{"compound": "Ti3Ni3Pt2", "space_group": "#47", "method": "r²SCAN", "unscreened plasma energy of free electrons [eV]": 3.81, "least unscreened plasma energy over polarisations [eV]": 3.11, "lowest plasmon [eV]": 12.21, "sunlight absorbed by an opaque piece [%]": 40, "daylight through a 10 nm film [%]": 15, "width of hyperbolic range [eV]": 0.00}
{"compound": "Sr2PdAu3As4", "space_group": "#115", "method": "r²SCAN", "unscreened plasma energy of free electrons [eV]": 3.85, "least unscreened plasma energy over polarisations [eV]": 2.60, "lowest plasmon [eV]": 12.81, "plasmonic quality −ε1/ε2 at 633 nm": 0.14, "sunlight absorbed by an opaque piece [%]": 46, "daylight through a 10 nm film [%]": 44}
{"compound": "BaNi3Ge2", "space_group": "#12", "method": "r²SCAN", "unscreened plasma energy of free electrons [eV]": 2.86, "least unscreened plasma energy over polarisations [eV]": 1.85, "lowest plasmon [eV]": 12.51, "plasmonic quality −ε1/ε2 at 633 nm": 0.30, "sunlight absorbed by an opaque piece [%]": 42, "daylight through a 10 nm film [%]": 39}
{"compound": "CaY2Ni4Al2", "space_group": "C2/m", "method": "r²SCAN", "unscreened plasma energy of free electrons [eV]": 3.50, "least unscreened plasma energy over polarisations [eV]": 2.41, "lowest plasmon [eV]": 13.33, "plasmonic quality −ε1/ε2 at 633 nm": 0.23, "sunlight absorbed by an opaque piece [%]": 39, "daylight through a 10 nm film [%]": 31}
{"compound": "CaYAg10", "space_group": "#47", "method": "r²SCAN", "unscreened plasma energy of free electrons [eV]": 5.40, "least unscreened plasma energy over polarisations [eV]": 4.27, "lowest plasmon [eV]": 7.77, "plasmonic quality −ε1/ε2 at 633 nm": 2.0, "sunlight absorbed by an opaque piece [%]": 23, "daylight through a 10 nm film [%]": 49}
{"compound": "Y8Ge3AsTe4", "space_group": "#166", "method": "r2SCAN+rVV10", "unscreened plasma energy of free electrons [eV]": 2.72, "least unscreened plasma energy over polarisations [eV]": 2.53, "lowest plasmon [eV]": 0.72, "width of clear window above plasmon [eV]": 0.06, "sunlight absorbed by an opaque piece [%]": 64, "daylight through a 10 nm film [%]": 40}
{"compound": "TiVW6", "space_group": "#123", "method": "r²SCAN", "unscreened plasma energy of free electrons [eV]": 6.79, "lowest plasmon [eV]": 15.64, "plasmonic quality −ε1/ε2 at 633 nm": 0.08, "sunlight absorbed by an opaque piece [%]": 36, "daylight through a 10 nm film [%]": 20, "width of hyperbolic range [eV]": 0.00}
{"compound": "Mg2Pt4In3", "space_group": "#64", "method": "r²SCAN", "unscreened plasma energy of free electrons [eV]": 4.52, "least unscreened plasma energy over polarisations [eV]": 3.53, "lowest plasmon [eV]": 12.23, "plasmonic quality −ε1/ε2 at 633 nm": 0.63, "sunlight absorbed by an opaque piece [%]": 32, "daylight through a 10 nm film [%]": 32}
{"compound": "TaV5W4", "space_group": "#123", "method": "r²SCAN", "unscreened plasma energy of free electrons [eV]": 6.50, "least unscreened plasma energy over polarisations [eV]": 5.32, "lowest plasmon [eV]": 16.33, "sunlight absorbed by an opaque piece [%]": 36, "daylight through a 10 nm film [%]": 18, "width of hyperbolic range [eV]": 0.00}
{"compound": "La2PdIn2", "space_group": "#12", "method": "r²SCAN", "unscreened plasma energy of free electrons [eV]": 2.77, "least unscreened plasma energy over polarisations [eV]": 1.66, "lowest plasmon [eV]": 11.34, "plasmonic quality −ε1/ε2 at 633 nm": 0.14, "sunlight absorbed by an opaque piece [%]": 45, "daylight through a 10 nm film [%]": 31}
{"compound": "Cu14InGa", "space_group": "P4/mmm", "method": "r²SCAN", "unscreened plasma energy of free electrons [eV]": 7.82, "least unscreened plasma energy over polarisations [eV]": 7.75, "lowest plasmon [eV]": 10.99, "plasmonic quality −ε1/ε2 at 633 nm": 2.5, "sunlight absorbed by an opaque piece [%]": 19, "daylight through a 10 nm film [%]": 45}
{"compound": "Ba2ScTeO6", "space_group": "#225", "method": "r²SCAN", "unscreened plasma energy of free electrons [eV]": 2.42, "lowest plasmon [eV]": 1.11, "interband onset [eV]": 3.23, "width of clear window above plasmon [eV]": 2.12, "sunlight absorbed by an opaque piece [%]": 79, "daylight through a 10 nm film [%]": 97}
{"compound": "ZrRuIrSn", "space_group": "I-4m2", "method": "r²SCAN", "unscreened plasma energy of free electrons [eV]": 4.60, "least unscreened plasma energy over polarisations [eV]": 1.64, "lowest plasmon [eV]": 15.81, "sunlight absorbed by an opaque piece [%]": 46, "daylight through a 10 nm film [%]": 18, "width of hyperbolic range [eV]": 1.11}
{"compound": "YNbGe", "space_group": "#129", "method": "r²SCAN", "unscreened plasma energy of free electrons [eV]": 3.63, "least unscreened plasma energy over polarisations [eV]": 2.23, "lowest plasmon [eV]": 16.44, "sunlight absorbed by an opaque piece [%]": 50, "daylight through a 10 nm film [%]": 23, "width of hyperbolic range [eV]": 0.00}
{"compound": "Pd7BiP2", "space_group": "I4/mmm", "method": "r²SCAN", "unscreened plasma energy of free electrons [eV]": 4.26, "least unscreened plasma energy over polarisations [eV]": 1.63, "lowest plasmon [eV]": 16.83, "plasmonic quality −ε1/ε2 at 633 nm": 0.23, "sunlight absorbed by an opaque piece [%]": 40, "daylight through a 10 nm film [%]": 30}
{"compound": "MgInGa", "space_group": "Amm2", "method": "r²SCAN", "unscreened plasma energy of free electrons [eV]": 8.72, "least unscreened plasma energy over polarisations [eV]": 8.50, "lowest plasmon [eV]": 12.25, "plasmonic quality −ε1/ε2 at 633 nm": 1.9, "sunlight absorbed by an opaque piece [%]": 13, "daylight through a 10 nm film [%]": 14}
{"compound": "WMo", "space_group": "P4/nmm", "method": "r²SCAN", "unscreened plasma energy of free electrons [eV]": 7.31, "lowest plasmon [eV]": 10.83, "sunlight absorbed by an opaque piece [%]": 36, "daylight through a 10 nm film [%]": 16, "width of hyperbolic range [eV]": 0.00, "mean interband ε2 from 800 to 2500 nm": 22}
{"compound": "Sc3Ni2RuGa3", "space_group": "#189", "method": "r²SCAN", "unscreened plasma energy of free electrons [eV]": 3.38, "least unscreened plasma energy over polarisations [eV]": 2.59, "lowest plasmon [eV]": 14.63, "sunlight absorbed by an opaque piece [%]": 46, "daylight through a 10 nm film [%]": 26, "width of hyperbolic range [eV]": 0.00}
{"compound": "RhSnBi", "space_group": "F-43m", "method": "r²SCAN", "unscreened plasma energy of free electrons [eV]": 5.45, "lowest plasmon [eV]": 15.30, "plasmonic quality −ε1/ε2 at 633 nm": 0.21, "sunlight absorbed by an opaque piece [%]": 41, "daylight through a 10 nm film [%]": 27, "mean interband ε2 from 800 to 2500 nm": 26}
{"compound": "La2Cu4AsP3", "space_group": "#115", "method": "r²SCAN", "unscreened plasma energy of free electrons [eV]": 4.36, "least unscreened plasma energy over polarisations [eV]": 1.12, "lowest plasmon [eV]": 15.55, "sunlight absorbed by an opaque piece [%]": 48, "daylight through a 10 nm film [%]": 23, "width of hyperbolic range [eV]": 0.59}
{"compound": "TiCuAs2", "space_group": "#129", "method": "r²SCAN", "unscreened plasma energy of free electrons [eV]": 3.86, "least unscreened plasma energy over polarisations [eV]": 2.31, "lowest plasmon [eV]": 18.80, "plasmonic quality −ε1/ε2 at 633 nm": 0.03, "sunlight absorbed by an opaque piece [%]": 42, "daylight through a 10 nm film [%]": 20}
{"compound": "Ca2Pd4Zn5", "space_group": "Fmmm", "method": "r²SCAN", "unscreened plasma energy of free electrons [eV]": 4.19, "least unscreened plasma energy over polarisations [eV]": 3.05, "lowest plasmon [eV]": 6.90, "plasmonic quality −ε1/ε2 at 633 nm": 1.0, "sunlight absorbed by an opaque piece [%]": 34, "daylight through a 10 nm film [%]": 39}
{"compound": "TaNbAu", "space_group": "#11", "method": "r²SCAN", "unscreened plasma energy of free electrons [eV]": 3.87, "least unscreened plasma energy over polarisations [eV]": 3.00, "lowest plasmon [eV]": 15.76, "plasmonic quality −ε1/ε2 at 633 nm": 0.18, "sunlight absorbed by an opaque piece [%]": 37, "daylight through a 10 nm film [%]": 20}
{"compound": "La2RhPt3Sb4", "space_group": "#115", "method": "r²SCAN", "unscreened plasma energy of free electrons [eV]": 3.54, "least unscreened plasma energy over polarisations [eV]": 2.73, "lowest plasmon [eV]": 14.47, "sunlight absorbed by an opaque piece [%]": 46, "daylight through a 10 nm film [%]": 27, "width of hyperbolic range [eV]": 0.00}